First-principles data

Within r2SCAN, orthorhombic Er3Pt [Pnma, no. 62] (remark: 4f moments left out; the magnetic order is undecided) is found to have a largest local moment of 0.04 μB, a volume magnetization μ0M of 0.05 T, a magnitude of the spin polarization at the Fermi level of 17 % and a min(E_non-FM) − EFM of 3 meV per magnetic atom. Zn3Mo2O9 [P21/m] was studied in AMSET without the carriers' screening of phonons (r²SCAN's bands fitted to HSE06's, with spin-orbit coupling), where its POP share of the total electron scattering rate at 900 K (pure crystal) equals 98 %, its n-type power factor anisotropy at 900 K (AMSET, best-axis peak over worst-axis value at the same doping) equals 3.6, its maximum n-type power factor along the best axis at 900 K (AMSET) equals 0.6 μW/(cm K²), its σ (AMSET, ne = 10¹⁹ cm⁻³, T = 900 K) equals 0.00 S/cm and its electron mobility at n = 10¹⁹ cm⁻³ and 900 K (AMSET) equals 0.0 cm² V⁻¹ s⁻¹. Within r2SCAN, ScNiSn [Pnma] is found to have a minimum over directions of the r2SCAN phonon-limited resistivity ρ at room temperature of 23.08 μΩ-cm. Within r2SCAN, Y2Ni2Al [Immm] is found to have a fully quasi-harmonic mean linear thermal expansivity at room temperature computed with r2SCAN of 13.6 ppm/K, a minimum eigenvalue of the thermal expansion tensor at room temperature calculated with r2SCAN of -2.5 ppm/K and a maximum coefficient of linear thermal expansion in any direction at room temperature (r2SCAN) of 25.3 ppm/K. Within PBEsol, tetragonal Ru2Al3 [I4/mmm, no. 139] is found to have a phonon-limited resistivity along the most conductive direction at room temperature of 6.81 μΩ-cm, a resistivity anisotropy ρ_max/ρ_min of 3.25, a ρph(77 K) from Ziman's resistivity formula of 1.01 μΩ-cm, a phonon-limited (1/ρ)(dρ/dT) at room temperature of 0.394 % per K, an electron mean free time in the Drude model at room temperature of 29.7 fs and a ħω_p (PBEsol) of 4.32 eV. Within r2SCAN, ThPtP [P-6m2] is found to have a heat of formation of -1.5 eV per atom. Within r2SCAN, cubic AgCd7 [Fm-3m, no. 225] is found to have a heat of formation of 0.0 eV per atom. Within PBEsol, LaIr2As2 [P4/nmm] is found to have a ρ of 12.23 g/cc, an energy above the convex hull of competing phases of -49 meV atom⁻¹ and a density of states at the Fermi level of 0.53 per eV per atom. Within r2SCAN, triclinic RaAs8 [P-1, no. 2] is found to have a cell volume per atom of 28 A^3/atom. Within r2SCAN, the (21-32) surface of SrZn5 [P6/mmm] is found to have an E_surf of 1.0 J/m². hexagonal Al4SiC4 [P63mc, no. 186] was studied in r²SCAN+rVV10, where its ρ equals 3.04 g/cc, its energy above the convex hull of competing phases equals 51 meV atom⁻¹ and its cohesive energy (E_coh) equals 5.82 eV per atom. Experiment gives it a density of 3.03 g/cm³ (hexagonal). orthorhombic Mg3TeSe2 [Cmc21, no. 36] (temperature: 300, grain: 20) was studied in r2SCAN, where its LTC in the direction of easiest heat flow at room temperature from the phonon Boltzmann equation at the r2SCAN level equals 11.22 W/(m·K), its Tr(κL)/3 of the isotopically pure material at room temperature (BTE, r2SCAN functional) equals 10.10 W/(m·K), its relative weight of four-phonon processes in the scattering of heat-conducting phonons at room temperature (r2SCAN Boltzmann transport) equals 12.9 %, its thermal-conductivity-weighted median phonon mean free path at room temperature from r2SCAN BTE calculations equals 101.8 nm, its r2SCAN phonon thermal conductivity in the a direction at room temperature from Boltzmann transport theory equals 8.56 W/(m·K) and its r2SCAN lattice thermal conductivity κL in the b direction at room temperature from the phonon Boltzmann equation equals 8.99 W/(m·K). Within r2SCAN, double perovskite Ba2ScNbO6 is found to have a heat of formation of -3.4 eV per atom. Within Boltzmann equation in r²SCAN+rVV10, stannite-type Cu2ZnSiTe4 is found to have an off-diagonal share of the lattice thermal conductivity at room temperature from r2SCAN Boltzmann transport of 1.10 %, a ratio of κL in the most conductive direction to that in the least conductive at room temperature (Boltzmann transport, r²SCAN) of 1.24, a κ_lat along the lowest-conductivity axis (T = 300 K, BTE, r²SCAN) of 8.02 W/(m·K), a r2SCAN Boltzmann-equation mean phonon linewidth relative to frequency at room temperature of 1.06 % and an average lattice thermal conductivity at room temperature (r2SCAN+rVV10) of 9.29 W/(m·K). rhombohedral Bi2Sn3Te2S4 [R-3m, no. 166] was studied in r²SCAN+rVV10, where its cell volume per atom equals 28 A^3/atom. rhombohedral GdCuO2 [R-3m, no. 166] was studied in Boltzmann equation in the hybrid HSE06, where its κC/(κP + κC) at room temperature (phonon BTE, HSE06) equals 0.54 % and its phonon ⟨Γ/ω⟩ at room temperature (HSE06, BTE) equals 2.18 %. Within r²SCAN+rVV10, tetragonal Cu2InAlTe4 [I-4, no. 82] is found to have a ρ of 5.70 g/cc, an energy above the convex hull of competing phases of 2 meV atom⁻¹ and a cohesive energy (E_coh) of 3.45 eV per atom. orthorhombic SrTi4O9 [Pmmn, no. 59] was studied in r2SCAN, where its heat of formation equals -3.3 eV per atom. Within r2SCAN, ZrW2O8 [C2/c] is found to have a bulk elastic modulus of 99 GPa. In the lab, ZrW2O8 (cubic, P213) shows a bulk modulus of 72.5 GPa. rhombohedral CdCN2 [R-3m, no. 166] was studied in r²SCAN+rVV10, where its heat of formation equals -0.1 eV per atom. Within r2SCAN, the (221) surface of Dy3GaO6 [Cmc21] (remark: may be polar) is found to have an E_surf of 1.3 J/m². monoclinic Ca2TaMoO6 [P21/m, no. 11] was studied in r2SCAN, where its ρ equals 6.19 g/cc, its energy above the convex hull of competing phases equals 47 meV atom⁻¹ and its cohesive energy (E_coh) equals 6.43 eV per atom. Within r2SCAN, the (332) surface of Hf2Pd [I4/mcm] is found to have an E_surf of 1.9 J/m². ScAlO3 perovskite [Pnma, no. 62] was studied in r2SCAN, where its heat of formation equals -3.6 eV per atom.